r²SCAN run on Y₃GeSe₂ [Immm, no. 71] finished: volume = 24.6 Å³ per atom